r2SCAN gives AlGa₄Sr₂Zn₃ (P4̄m2) a real dielectric function ε_1(633 nm) of 1.9 and an imaginary part of the dielectric function at 633 nm of 22.